Relaxed structures from a DFT study of an As vacancy near the interface of Al2O3 on As-terminated GaAs(001)

They can include metastable forms and reference structures, such as a clean host or a free molecule. Learned potentials proposed many of the starting structures, and made any amorphous part.

A periodic cell (Al56As55Ga48H4O78, charge -1), relaxed in r2SCAN:
241
Lattice="11.3358 0 0 0 11.3358 0 -0.0883 -0.3394 31.3893" pbc="T T T"
As 9.634 3.475 0.064
As 3.646 3.539 0.269
As 1.147 6.549 0.273
As 7.545 7.304 0.302
As 0.878 0.397 0.38
H 0.08 5.492 0.505
As 10.323 10.02 0.547
As 4.865 10.144 0.746
As 6.573 0.585 0.922
Ga 8.59 5.285 1.404
Ga 11.179 2.516 1.625
Ga 5.394 2.682 1.75
Ga 2.72 5.279 1.699
Ga 0.051 8.076 1.812
Ga 5.918 8.175 1.881
Ga 2.769 11.02 1.885
Ga 8.591 10.94 2.082
As 7.093 3.969 3.006
As 4.262 6.737 3.056
As 9.864 6.68 3.122
As 1.337 3.849 3.157
As 4.145 1.165 3.281
As 9.96 1.158 3.299
As 1.463 9.484 3.252
As 7.168 9.533 3.457
Ga 5.678 5.325 4.503
Ga 8.438 2.573 4.58
Ga 11.297 5.296 4.563
Ga 2.897 8.074 4.621
Ga 0.032 10.971 4.637
Ga 2.741 2.545 4.685
Ga 8.583 8.042 4.721
Ga 5.632 11.039 4.664
As 7.084 1.116 6.028
As 4.262 3.944 6
As 9.885 3.924 6.033
As 1.43 6.68 6.001
As 7.07 6.673 6.044
As 4.25 9.558 6.039
As 1.411 1.05 6.079
As 9.976 9.543 6.059
Ga 5.661 2.521 7.44
Ga 11.304 2.477 7.444
Ga 0.064 8.124 7.449
Ga 5.696 8.153 7.438
Ga 8.52 10.99 7.428
Ga 2.851 5.316 7.456
Ga 8.49 5.299 7.492
Ga 2.845 10.972 7.486
As 1.419 3.879 8.845
As 7.112 9.572 8.85
As 4.28 1.078 8.861
As 9.922 1.055 8.872
As 7.083 3.878 8.9
As 4.284 6.742 8.852
As 9.94 6.74 8.851
As 1.446 9.533 8.889
Ga 2.84 2.473 10.281
Ga 8.508 2.454 10.313
Ga 0.001 5.3 10.26
Ga 5.692 5.34 10.291
Ga 2.9 8.145 10.3
Ga 8.539 8.161 10.284
Ga -0.001 10.944 10.284
Ga 5.721 11.012 10.283
As 1.462 6.693 11.646
As 1.434 1.019 11.664
As 4.265 3.923 11.677
As 9.889 3.931 11.689
As 7.134 6.739 11.704
As 4.313 9.594 11.688
As 9.915 9.564 11.737
As 7.161 1.011 11.763
Ga 11.284 2.428 12.999
Ga 5.733 2.524 13.048
Ga 0.026 8.075 13.04
Ga 2.814 5.287 13.13
Ga 5.804 8.247 13.098
Ga 2.89 10.989 13.125
Ga 8.539 5.372 13.209
Ga 8.531 10.908 13.318
As 1.397 3.732 14.429
As 4.307 6.848 14.435
As 1.43 9.494 14.432
As 4.35 1.139 14.458
As 9.996 1.11 14.568
As 7.111 3.868 14.604
As 10.04 6.754 14.573
As 7.169 9.388 14.763
Ga 5.295 5.055 15.7
Ga 2.857 2.432 15.937
Ga 11.243 5.022 15.87
Ga 2.864 8.19 15.925
Ga 0.18 10.986 15.905
Ga 5.738 11.053 15.901
Ga 8.562 2.453 16.127
Ga 8.801 7.975 16.407
As 1.95 6.063 16.964
As 9.658 10.163 17.123
As 3.761 10.181 17.181
As 1.939 0.603 17.36
As 3.74 4.335 17.389
As 7.056 1.016 17.522
As 9.861 3.925 17.538
H 5.954 2.094 17.673
Al 8.596 6.027 18.082
H 1.544 6.316 18.399
Al 10.019 9.862 19.415
Al 4.194 10.296 19.579
O 9.585 6.175 19.653
O 10.932 8.34 19.946
Al 7.018 6.249 20.032
O 5.268 0.365 20.063
O 8.358 10.143 20.086
O 2.301 7.524 20.246
O 2.49 10.429 20.159
Al 7.215 0.161 20.259
O 2.647 2.03 20.29
O 4.958 8.945 20.31
Al 1.405 0.617 20.433
Al 1.216 9.097 20.394
O 0 10.689 20.442
O 8.161 1.705 20.522
O 5.384 3.24 20.473
O 5.206 6.151 20.535
Al 4.36 1.798 20.604
O 0.183 2.006 20.568
O 0.287 4.715 20.588
Al 4.092 7.536 20.692
O 2.778 4.702 20.79
O 7.803 4.713 20.776
Al 1.524 5.975 20.787
Al 7.129 3.137 20.935
Al 1.439 3.328 20.913
Al 9.757 4.841 20.862
O 7.798 7.63 20.9
Al 9.634 7.474 20.952
Al 4.502 4.668 21.198
Al 9.909 1.707 21.253
Al 7.812 9.217 21.769
O 9.612 3.306 22.022
O 9.586 8.979 22.118
O 7.169 10.94 22.084
O 9.851 6.107 22.162
O 1.062 9.095 22.166
O 1.672 0.642 22.302
O 4.323 1.622 22.373
Al 10.915 10.19 22.353
O 10.081 0.467 22.487
O 1.331 6.413 22.516
O 3.788 7.626 22.454
O 6.925 2.796 22.68
O 1.415 3.475 22.868
O 4.756 4.452 22.898
Al 3.288 0.348 23.043
Al 2.107 7.961 22.99
O 3.939 10.158 23.107
O 6.675 8.565 23.154
Al 4.928 8.798 23.186
Al 8.518 3.064 23.41
Al 5.368 2.507 23.501
Al 1.291 1.844 23.577
Al 7.479 0.223 23.726
Al 1.285 5.092 23.682
Al 9.531 5.944 23.855
O 11.18 10.38 24.166
O 8.587 1.562 24.26
O 8.481 4.525 24.348
O 5.952 0.855 24.388
O 8.727 7.386 24.429
Al 10.003 0.435 24.529
O 2.677 1.149 24.513
O 11.248 1.846 24.618
Al 4.568 5.021 24.604
O 11.079 5.376 24.642
O 2.727 5.574 24.613
O 8.631 10.432 24.56
O 2.042 8.502 24.676
Al 6.727 7.659 24.773
O 4.94 8.226 24.893
O 4.917 3.279 24.987
O 6.261 5.919 25.006
Al 9.091 8.893 25.301
Al 0.755 9.554 25.372
Al 3.52 8.937 25.737
Al 7.488 4.898 25.822
Al 5.554 0.3 26.023
O 4.163 10.556 26.018
Al 2.786 0.549 26.203
O 7.553 8.509 26.238
O 10.701 8.759 26.257
Al -0.053 2.007 26.392
Al 10.798 5.12 26.448
Al 2.706 6.009 26.386
O 1.76 10.441 26.43
O 10.259 0.549 26.519
O 4.132 5.026 26.506
O 8.981 5.623 26.613
Al 4.713 3.368 26.746
O 1.672 1.919 26.832
O 4.427 1.488 26.856
O 3.159 7.67 26.946
O 6.936 0.003 26.953
O 10.59 3.485 26.993
O 6.55 3.837 26.96
O 1.099 5.615 26.971
Al 7.692 8.411 27.963
Al 11.099 8.701 28.069
Al 10.302 0.331 28.281
O 3.759 3.152 28.434
Al 8.82 5.666 28.391
O 7.405 6.746 28.483
Al 1.68 2.364 28.58
O 9.389 8.606 28.595
Al 6.918 0.131 28.664
Al 6.803 3.574 28.729
O 10.524 5.527 28.726
O 1.022 7.635 28.661
Al 2.942 7.715 28.737
O 0.15 10.346 28.685
Al 4.42 1.395 28.752
O 11.174 1.782 28.761
O 8.469 4.03 28.893
Al 1.019 5.751 28.895
O 5.121 -0.231 29.04
O 6.225 1.932 28.986
O 8.778 0.015 29.125
O 2.63 0.896 29.069
Al 10.52 3.559 29.078
O 2.89 5.904 29.056
O 1.049 3.909 29.161
O 7.092 9.522 29.227
O 4.823 7.789 29.29
O 5.652 4.868 29.392
O 2.924 9.43 29.373
Al 1.724 10.743 29.537
Al 3.893 4.502 29.621
Al 6.097 6.577 29.732
Al 4.736 9.541 29.744
Al 8.79 9.716 29.945
H 6.872 0.403 30.857

A periodic cell (Al56As55Ga48H4O78, charge -1), relaxed in r2SCAN:
241
Lattice="11.3358 0 0 0 11.3358 0 -0.0883 -0.3394 31.3893" pbc="T T T"
As 9.631 3.477 0.06
As 3.635 3.541 0.28
As 1.123 6.544 0.274
As 7.537 7.313 0.321
As 0.871 0.408 0.383
H 0.055 5.49 0.512
As 10.323 10.031 0.566
As 4.852 10.162 0.743
As 6.561 0.598 0.923
Ga 8.575 5.29 1.41
Ga 11.16 2.533 1.643
Ga 2.703 5.288 1.702
Ga 5.376 2.689 1.763
Ga 0.035 8.079 1.82
Ga 5.893 8.19 1.884
Ga 2.75 11.031 1.894
Ga 8.57 10.953 2.087
As 7.067 3.988 3.009
As 9.834 6.693 3.127
As 4.229 6.76 3.057
As 1.312 3.87 3.164
As 4.117 1.18 3.288
As 9.929 1.175 3.304
As 1.434 9.499 3.258
As 7.135 9.553 3.458
Ga 5.644 5.349 4.504
Ga 8.402 2.592 4.587
Ga 11.263 5.314 4.573
Ga 2.86 8.091 4.63
Ga -0.005 10.986 4.644
Ga 2.706 2.561 4.692
Ga 8.539 8.057 4.724
Ga 5.596 11.056 4.672
As 7.037 1.143 6.031
As 4.218 3.978 5.996
As 9.838 3.951 6.037
As 1.382 6.707 6.007
As 4.2 9.586 6.044
As 1.36 1.078 6.083
As 7.016 6.704 6.054
As 9.923 9.562 6.056
Ga 5.61 2.558 7.439
Ga 8.464 11.01 7.427
Ga 11.25 2.505 7.454
Ga 2.801 5.344 7.46
Ga 8.438 5.329 7.496
Ga -0.001 8.145 7.453
Ga 5.628 8.181 7.456
Ga 2.79 11.002 7.491
As 1.365 3.916 8.846
As 4.213 1.13 8.852
As 9.854 1.081 8.868
As 7.018 3.924 8.899
As 4.199 6.783 8.872
As 9.882 6.763 8.865
As 1.365 9.572 8.88
As 7.046 9.607 8.854
Ga 2.776 2.519 10.293
Ga 8.438 2.488 10.3
Ga 11.288 5.325 10.28
Ga 5.621 5.385 10.3
Ga 2.775 8.178 10.313
Ga 8.459 8.182 10.284
Ga 11.267 10.983 10.29
Ga 5.646 11.068 10.269
As 4.182 9.679 11.634
As 1.357 1.07 11.673
As 9.858 3.913 11.679
As 4.182 3.98 11.688
As 1.353 6.733 11.708
As 7.064 6.768 11.712
As 9.829 9.603 11.724
As 7.054 1.099 11.752
Ga 5.628 8.301 12.996
Ga 11.235 2.443 13.076
Ga 5.646 2.619 13.092
Ga 11.215 8.119 13.098
Ga 2.792 11.052 13.142
Ga 2.762 5.338 13.182
Ga 8.481 5.309 13.166
Ga 8.46 11.013 13.239
As 4.267 6.896 14.409
As 1.327 9.543 14.441
As 4.221 1.245 14.479
As 1.319 3.803 14.495
As 9.917 1.092 14.62
As 7.029 3.946 14.61
As 9.854 6.74 14.594
As 6.964 9.573 14.571
Ga 5.62 -0.168 15.878
Ga 11.159 5.12 15.921
Ga 5.856 5.757 15.915
Ga 2.804 8.227 15.855
Ga 2.858 2.607 16.04
Ga 8.013 7.772 16.011
Ga -0.02 10.854 16
Ga 8.465 2.506 16.062
As 1.943 6.138 16.962
As 9.396 9.831 17.093
As 3.68 10.219 17.137
As 1.829 0.603 17.41
As 3.883 4.574 17.352
As 7.031 1.021 17.518
As 9.811 3.887 17.519
H 5.943 2.105 17.741
H 1.52 6.451 18.379
Al 8.378 5.474 18.78
Al 10.055 9.785 19.367
Al 4.3 10.189 19.476
O 9.715 6.143 19.739
Al 6.593 7.114 19.776
O 5.133 8.659 19.947
O 10.951 8.308 19.999
O 5.35 0.233 20.094
O 2.294 7.472 20.247
O 8.469 10.122 20.164
O 2.633 10.284 20.172
Al 7.302 0.094 20.295
Al 1.508 0.554 20.328
O 2.761 1.97 20.254
O 8.172 4.358 20.287
O 5.493 3.193 20.436
Al 1.244 9.059 20.389
O 0.097 10.634 20.374
O 5.165 6.189 20.532
O 8.274 1.586 20.554
Al 4.469 1.734 20.572
O 0.282 1.952 20.56
O 0.379 4.629 20.6
Al 4.024 7.522 20.69
Al 7.252 3.036 20.843
O 2.857 4.646 20.805
Al 1.583 5.899 20.779
Al 1.551 3.251 20.911
Al 9.906 4.755 20.905
O 7.797 7.736 20.928
Al 9.646 7.426 20.991
Al 4.599 4.636 21.146
Al 10.014 1.651 21.258
Al 7.928 9.244 21.904
O 9.74 3.243 22.072
O 7.234 10.918 22.138
O 9.822 6.032 22.204
O 9.67 8.911 22.211
O 1.125 9.062 22.169
O 1.776 0.602 22.253
O 4.42 1.642 22.349
O 3.822 7.705 22.435
Al 10.998 10.138 22.366
O 10.187 0.41 22.489
O 1.373 6.356 22.507
O 7.028 2.856 22.619
O 1.494 3.424 22.871
O 4.851 4.455 22.867
Al 3.391 0.355 23.007
Al 2.126 7.905 23
O 4.134 10.209 23.034
O 6.722 8.553 23.233
Al 4.975 8.789 23.288
Al 8.604 3.034 23.41
Al 1.348 1.778 23.542
Al 5.454 2.569 23.453
Al 1.334 5.038 23.686
Al 7.535 0.213 23.77
Al 9.57 5.904 23.909
O 8.666 1.53 24.248
O 11.264 10.35 24.183
O 6.033 0.912 24.388
O 8.524 4.479 24.373
Al 10.08 0.398 24.519
O 2.736 1.103 24.49
O 8.774 7.353 24.476
O -0.016 1.805 24.605
Al 4.619 5.018 24.591
O 2.782 5.564 24.592
O 8.696 10.402 24.57
O 11.135 5.34 24.661
O 2.084 8.448 24.673
Al 6.759 7.638 24.838
O 4.965 3.283 24.967
O 6.308 5.898 25.022
O 4.942 8.193 24.956
Al 9.137 8.865 25.33
Al 0.808 9.499 25.383
Al 7.527 4.86 25.834
Al 3.508 8.972 25.804
Al 5.627 0.337 26.012
O 4.268 10.565 25.976
Al 2.868 0.52 26.179
O 7.595 8.502 26.272
O 10.751 8.735 26.279
Al 0.008 1.977 26.375
Al 2.752 6.01 26.372
O 1.925 10.322 26.402
O 10.333 0.512 26.512
O 4.171 5.019 26.498
Al 10.851 5.096 26.481
O 9.017 5.592 26.615
Al 4.749 3.363 26.736
O 4.472 1.491 26.848
O 1.724 1.846 26.835
O 7.007 0.035 26.943
O 10.648 3.447 26.983
O 6.579 3.811 26.968
O 1.16 5.594 26.975
O 3.183 7.658 26.972
Al 7.736 8.39 27.996
Al 11.14 8.678 28.095
Al 10.352 0.313 28.279
O 3.787 3.137 28.433
Al 8.856 5.638 28.391
O 7.447 6.724 28.501
Al 1.73 2.339 28.582
O 9.432 8.595 28.618
Al 6.961 0.12 28.657
Al 4.459 1.379 28.75
Al 6.833 3.555 28.74
O 10.569 5.498 28.688
O 1.057 7.61 28.68
O 0.212 10.332 28.669
O 11.223 1.759 28.769
Al 2.975 7.695 28.761
O 8.503 4.004 28.884
Al 1.065 5.728 28.907
O 5.158 -0.256 29.004
O 6.255 1.913 28.999
O 8.825 0.008 29.119
O 2.678 0.878 29.09
Al 10.564 3.526 29.086
O 2.929 5.889 29.091
O 1.089 3.885 29.159
O 7.135 9.523 29.233
O 4.861 7.782 29.292
O 5.685 4.848 29.401
O 2.953 9.415 29.383
Al 3.924 4.479 29.636
Al 1.762 10.733 29.567
Al 6.124 6.56 29.744
Al 4.765 9.535 29.746
Al 8.827 9.721 29.957
H 6.856 0.42 30.857

A periodic cell (Al56As55Ga48H4O78, charge -1), relaxed in r2SCAN:
241
Lattice="11.3358 0 0 0 11.3358 0 -0.0883 -0.3394 31.3893" pbc="T T T"
As 9.629 3.474 0.057
As 3.637 3.539 0.27
As 1.13 6.541 0.273
As 7.54 7.308 0.313
As 0.871 0.405 0.382
H 0.061 5.485 0.501
As 10.324 10.026 0.555
As 4.856 10.154 0.739
As 6.564 0.592 0.921
Ga 8.577 5.284 1.405
Ga 11.162 2.524 1.635
Ga 2.704 5.278 1.7
Ga 5.378 2.683 1.755
Ga 0.039 8.071 1.815
Ga 5.899 8.179 1.879
Ga 2.755 11.022 1.888
Ga 8.575 10.943 2.082
As 7.072 3.975 3.005
As 4.237 6.744 3.052
As 9.842 6.683 3.122
As 1.317 3.855 3.16
As 4.124 1.17 3.283
As 9.936 1.163 3.3
As 1.442 9.488 3.252
As 7.144 9.54 3.454
Ga 5.65 5.33 4.501
Ga 8.408 2.576 4.583
Ga 11.269 5.299 4.567
Ga 2.868 8.075 4.623
Ga 0.002 10.973 4.639
Ga 2.712 2.545 4.688
Ga 8.552 8.045 4.72
Ga 5.604 11.041 4.667
As 7.048 1.123 6.029
As 9.849 3.931 6.032
As 4.227 3.953 5.996
As 1.394 6.687 6.002
As 7.032 6.682 6.042
As 4.213 9.564 6.038
As 1.373 1.056 6.079
As 9.939 9.547 6.057
Ga 5.618 2.528 7.439
Ga 11.261 2.48 7.446
Ga 5.652 8.157 7.441
Ga 8.479 10.993 7.429
Ga 2.81 5.319 7.458
Ga 8.447 5.306 7.49
Ga 0.019 8.127 7.451
Ga 2.801 10.974 7.486
As 1.371 3.887 8.845
As 7.066 9.577 8.849
As 4.23 1.088 8.855
As 9.873 1.062 8.872
As 7.032 3.893 8.895
As 9.892 6.744 8.852
As 4.231 6.752 8.854
As 1.395 9.54 8.887
Ga 2.785 2.477 10.28
Ga 8.451 2.465 10.307
Ga 11.283 5.301 10.266
Ga 5.638 5.352 10.292
Ga 2.833 8.146 10.304
Ga 8.487 8.164 10.287
Ga 11.28 10.947 10.287
Ga 5.665 11.02 10.275
As 1.376 1.028 11.667
As 7.096 1.029 11.748
As 4.201 3.935 11.673
As 9.833 3.93 11.691
As 1.388 6.702 11.66
As 7.078 6.746 11.706
As 4.245 9.607 11.674
As 9.858 9.57 11.738
Ga 11.221 2.425 13.013
Ga 5.667 2.535 13.038
Ga 2.739 5.286 13.13
Ga 11.27 8.069 13.071
Ga 5.744 8.277 13.079
Ga 2.826 10.993 13.125
Ga 8.49 5.378 13.213
Ga 8.458 10.921 13.3
As 4.242 6.86 14.407
As 1.365 9.501 14.435
As 4.272 1.165 14.458
As 1.315 3.743 14.452
As 9.939 1.088 14.575
As 7.053 3.859 14.597
As 9.913 6.788 14.612
As 7.105 9.415 14.735
Ga 5.219 5.052 15.643
Ga 11.132 5.065 15.85
Ga 2.796 8.181 15.908
Ga 0.091 10.943 15.945
Ga 5.688 11.075 15.858
Ga 2.78 2.438 15.961
Ga 8.51 2.433 16.12
Ga 8.487 7.82 16.525
As 1.871 6.07 16.955
As 9.588 10.053 17.126
As 3.726 10.18 17.138
As 1.889 0.572 17.39
As 3.689 4.362 17.375
As 7.026 0.984 17.526
As 9.807 3.904 17.514
H 5.922 2.063 17.709
H 1.471 6.324 18.393
Al 8.354 5.618 18.64
Al 10.073 9.861 19.393
Al 4.286 10.216 19.492
O 9.675 6.21 19.686
Al 6.549 7.116 19.781
O 10.938 8.355 19.999
O 5.105 8.693 19.982
O 5.326 0.269 20.089
O 8.46 10.153 20.148
O 8.149 4.405 20.214
O 2.268 7.503 20.237
O 2.613 10.322 20.174
Al 7.292 0.129 20.27
O 2.735 1.997 20.256
Al 1.498 0.583 20.386
O 5.461 3.231 20.424
Al 1.23 9.088 20.4
O 0.097 10.673 20.421
O 8.251 1.626 20.542
O 5.113 6.212 20.541
Al 4.448 1.766 20.57
O 0.263 1.977 20.565
O 0.34 4.666 20.575
Al 3.991 7.555 20.703
Al 7.237 3.094 20.808
O 2.82 4.673 20.78
Al 9.851 4.803 20.837
Al 1.546 5.933 20.766
Al 1.514 3.288 20.901
O 7.763 7.77 20.912
Al 9.614 7.47 20.96
Al 4.56 4.66 21.151
Al 9.986 1.692 21.255
Al 7.9 9.275 21.888
O 9.706 3.291 22.045
O 7.215 10.95 22.12
O 9.788 6.069 22.161
O 9.642 8.947 22.2
O 1.104 9.086 22.179
O 1.768 0.632 22.272
O 4.403 1.68 22.346
O 3.791 7.735 22.447
Al 10.975 10.169 22.368
O 10.166 0.448 22.489
O 1.351 6.382 22.496
O 7.003 2.907 22.593
O 1.472 3.455 22.86
O 4.813 4.482 22.869
Al 3.389 0.393 23.022
Al 2.098 7.927 23.01
O 4.121 10.244 23.028
O 6.701 8.584 23.227
Al 4.953 8.819 23.285
Al 5.441 2.611 23.443
Al 8.577 3.077 23.388
Al 1.337 1.816 23.55
Al 1.313 5.066 23.674
Al 7.518 0.247 23.75
Al 9.548 5.94 23.869
O 8.642 1.573 24.23
O 11.241 10.384 24.182
O 6.016 0.942 24.377
O 8.505 4.518 24.36
Al 10.057 0.438 24.51
O 2.729 1.146 24.497
O 8.761 7.383 24.464
O -0.031 1.839 24.606
Al 4.597 5.047 24.594
O 11.109 5.369 24.634
O 2.755 5.594 24.589
O 8.675 10.44 24.562
O 2.061 8.476 24.679
Al 6.739 7.669 24.831
O 4.964 3.315 24.964
O 6.289 5.93 25.021
O 4.924 8.224 24.954
Al 9.12 8.898 25.316
Al 0.787 9.535 25.383
Al 7.514 4.894 25.828
Al 3.489 9.002 25.805
Al 5.615 0.366 26.002
O 4.253 10.595 25.972
Al 2.856 0.551 26.182
O 7.581 8.529 26.263
O 10.733 8.767 26.274
Al -0.009 2.004 26.378
Al 10.829 5.118 26.447
Al 2.726 6.036 26.37
O 1.91 10.354 26.4
O 10.313 0.542 26.508
O 4.144 5.042 26.492
O 9.009 5.618 26.617
Al 4.737 3.39 26.732
O 4.463 1.518 26.845
O 1.71 1.876 26.831
O 6.992 0.061 26.939
O 10.633 3.479 26.977
O 6.566 3.843 26.965
O 1.126 5.627 26.966
O 3.165 7.683 26.969
Al 7.724 8.409 27.987
Al 11.125 8.7 28.089
Al 10.338 0.337 28.274
O 3.771 3.159 28.428
Al 8.846 5.658 28.395
O 7.433 6.743 28.492
Al 1.721 2.364 28.576
O 9.418 8.613 28.612
Al 6.948 0.142 28.653
Al 4.448 1.402 28.748
Al 6.821 3.578 28.735
O 10.551 5.517 28.724
O 1.041 7.633 28.681
O 0.198 10.354 28.662
O 11.209 1.784 28.758
Al 2.962 7.714 28.758
O 8.489 4.024 28.886
Al 1.045 5.75 28.903
O 5.147 -0.233 29.006
O 6.243 1.937 28.995
O 8.812 0.026 29.116
O 2.666 0.897 29.079
Al 10.554 3.553 29.087
O 2.912 5.908 29.079
O 1.079 3.907 29.153
O 7.121 9.539 29.226
O 4.849 7.797 29.289
O 5.668 4.868 29.395
O 2.946 9.435 29.377
Al 3.908 4.5 29.631
Al 1.752 10.751 29.556
Al 6.114 6.577 29.738
Al 4.76 9.551 29.739
Al 8.815 9.738 29.951
H 6.859 0.414 30.855

A periodic cell (Al56As55Ga48H4O78, net moment 1 μB), relaxed in r2SCAN:
241
Lattice="11.3358 0 0 0 11.3358 0 -0.0883 -0.3394 31.3893" pbc="T T T"
As 9.633 3.469 0.049
As 3.649 3.533 0.267
As 1.136 6.534 0.27
As 7.546 7.299 0.307
As 0.876 0.393 0.381
H 0.07 5.476 0.504
As 10.327 10.013 0.55
As 4.863 10.141 0.743
As 6.571 0.58 0.925
Ga 8.585 5.276 1.397
Ga 11.171 2.511 1.619
Ga 2.713 5.268 1.696
Ga 5.39 2.674 1.753
Ga 0.046 8.064 1.812
Ga 5.911 8.167 1.878
Ga 2.765 11.011 1.885
Ga 8.586 10.931 2.082
As 7.088 3.962 3.006
As 4.252 6.729 3.054
As 9.854 6.669 3.122
As 1.329 3.84 3.156
As 4.137 1.157 3.284
As 9.952 1.151 3.296
As 1.455 9.475 3.252
As 7.159 9.524 3.456
Ga 5.666 5.315 4.498
Ga 8.427 2.562 4.578
Ga 11.285 5.284 4.56
Ga 2.885 8.062 4.618
Ga 0.02 10.961 4.633
Ga 2.728 2.534 4.683
Ga 8.569 8.03 4.719
Ga 5.62 11.027 4.663
As 7.071 1.105 6.028
As 4.248 3.934 6
As 9.871 3.913 6.034
As 1.415 6.669 6.002
As 7.052 6.663 6.046
As 4.234 9.547 6.04
As 1.395 1.04 6.081
As 9.962 9.532 6.058
Ga 5.643 2.507 7.435
Ga 11.286 2.463 7.442
Ga 0.046 8.111 7.444
Ga 5.674 8.139 7.438
Ga 8.503 10.977 7.422
Ga 2.833 5.303 7.452
Ga 8.471 5.285 7.486
Ga 2.827 10.959 7.482
As 1.399 3.867 8.847
As 7.093 9.559 8.849
As 9.902 1.041 8.875
As 4.261 1.066 8.862
As 7.063 3.864 8.901
As 4.256 6.731 8.86
As 9.919 6.728 8.85
As 1.425 9.521 8.891
Ga 8.485 2.438 10.309
Ga 2.817 2.459 10.275
Ga -0.025 5.284 10.253
Ga 5.666 5.324 10.283
Ga 2.867 8.131 10.303
Ga 8.518 8.148 10.276
Ga -0.022 10.93 10.281
Ga 5.697 10.995 10.274
As 1.411 1.006 11.667
As 4.24 3.909 11.678
As 9.868 3.913 11.692
As 1.415 6.682 11.658
As 7.113 6.722 11.699
As 4.289 9.582 11.688
As 9.888 9.55 11.741
As 7.135 0.994 11.762
Ga 11.26 2.409 13
Ga 5.705 2.503 13.039
Ga 2.779 5.274 13.117
Ga -0.015 8.07 13.057
Ga 5.772 8.219 13.079
Ga 2.865 10.976 13.12
Ga 8.504 5.344 13.195
Ga 8.512 10.904 13.307
As 1.373 3.716 14.432
As 4.268 6.839 14.423
As 1.406 9.482 14.438
As 4.322 1.127 14.458
As 9.969 1.097 14.58
As 7.081 3.851 14.601
As 9.996 6.716 14.595
As 7.118 9.387 14.75
Ga 5.24 5.026 15.649
Ga 2.83 2.416 15.938
Ga 11.247 5.008 15.883
Ga 2.847 8.187 15.926
Ga 0.156 10.968 15.904
Ga 5.702 11.056 15.909
Ga 8.524 2.441 16.119
Ga 8.723 8.028 16.327
As 1.945 6.056 16.976
As 9.633 10.137 17.141
As 3.733 10.18 17.186
As 1.909 0.593 17.37
As 3.73 4.326 17.384
As 7.04 1.005 17.528
As 9.878 3.868 17.559
H 5.947 2.09 17.688
Al 8.779 6.033 18.035
H 1.532 6.296 18.413
Al 10.029 9.858 19.434
Al 4.211 10.303 19.574
O 9.553 6.196 19.661
O 10.952 8.33 19.957
O 5.283 0.369 20.069
Al 7.064 6.271 20.141
O 8.371 10.142 20.103
O 2.329 7.534 20.236
O 2.512 10.437 20.162
Al 7.224 0.16 20.27
O 2.664 2.042 20.281
O 4.995 8.936 20.25
Al 1.422 0.627 20.423
Al 1.242 9.106 20.394
O 0.02 10.689 20.429
O 8.174 1.705 20.513
O 5.402 3.246 20.463
O 5.255 6.158 20.508
Al 4.374 1.805 20.605
O 0.196 2.02 20.556
O 0.305 4.736 20.566
O 7.805 4.71 20.704
Al 4.12 7.551 20.68
O 2.804 4.715 20.776
Al 1.555 5.987 20.778
Al 7.141 3.128 20.931
Al 1.458 3.337 20.91
Al 9.793 4.839 20.863
O 7.825 7.652 20.923
Al 9.669 7.499 20.992
Al 9.925 1.711 21.245
Al 4.526 4.676 21.191
Al 7.833 9.245 21.805
O 9.61 3.321 21.998
O 9.613 8.994 22.129
O 7.189 10.957 22.096
O 9.852 6.105 22.161
O 1.084 9.1 22.162
O 1.684 0.656 22.292
O 4.341 1.64 22.372
O 3.817 7.634 22.438
Al 10.95 10.21 22.363
O 10.104 0.477 22.477
O 1.346 6.417 22.502
O 6.946 2.818 22.675
O 1.426 3.488 22.854
O 4.787 4.492 22.887
Al 3.302 0.36 23.034
Al 2.13 7.96 22.984
O 3.957 10.171 23.064
O 6.682 8.579 23.165
Al 4.933 8.809 23.212
Al 8.539 3.075 23.413
Al 5.394 2.506 23.51
Al 1.307 1.856 23.576
Al 7.508 0.236 23.739
Al 1.3 5.104 23.685
Al 9.549 5.956 23.872
O 11.217 10.403 24.168
O 8.617 1.573 24.256
O 8.491 4.539 24.34
O 5.984 0.882 24.389
O 8.747 7.405 24.424
Al 10.032 0.446 24.549
O 2.694 1.154 24.505
O -0.067 1.863 24.62
Al 4.584 5.04 24.6
O 11.097 5.39 24.644
O 2.746 5.59 24.601
O 8.66 10.44 24.559
O 2.053 8.487 24.663
Al 6.721 7.679 24.796
O 4.933 8.247 24.909
O 4.923 3.296 24.976
O 6.276 5.936 25.006
Al 9.104 8.9 25.314
Al 0.773 9.543 25.364
Al 7.499 4.91 25.823
Al 3.497 8.985 25.766
Al 5.594 0.331 26.03
O 4.216 10.585 25.995
Al 2.827 0.553 26.194
O 7.565 8.521 26.244
O 10.72 8.768 26.256
Al -0.027 2.015 26.402
Al 2.726 6.031 26.378
O 1.853 10.386 26.396
O 10.292 0.546 26.51
O 4.148 5.042 26.498
Al 10.818 5.137 26.466
O 8.991 5.636 26.602
Al 4.725 3.384 26.743
O 1.7 1.902 26.828
O 4.454 1.509 26.855
O 6.98 0.034 26.952
O 10.606 3.493 26.982
O 6.561 3.844 26.954
O 1.127 5.624 26.966
O 3.169 7.686 26.951
Al 7.706 8.418 27.972
Al 11.118 8.703 28.074
Al 10.325 0.333 28.277
O 3.755 3.16 28.432
Al 8.834 5.674 28.383
O 7.419 6.752 28.483
Al 1.722 2.377 28.575
O 9.407 8.615 28.593
Al 6.942 0.143 28.666
O 11.199 1.789 28.735
Al 6.819 3.582 28.727
O 10.544 5.536 28.688
O 1.038 7.639 28.667
Al 2.96 7.721 28.744
O 0.183 10.353 28.665
Al 4.44 1.402 28.756
O 8.486 4.038 28.881
Al 1.041 5.757 28.896
O 5.142 -0.227 29.025
O 6.239 1.942 28.991
O 8.804 0.024 29.125
O 2.653 0.899 29.072
Al 10.538 3.559 29.065
O 2.908 5.912 29.069
O 1.062 3.914 29.152
O 7.112 9.535 29.229
O 4.842 7.798 29.285
O 5.664 4.87 29.387
O 2.942 9.438 29.371
Al 1.745 10.75 29.545
Al 3.905 4.506 29.628
Al 6.108 6.58 29.731
Al 4.754 9.55 29.741
Al 8.81 9.727 29.945
H 6.871 0.402 30.86
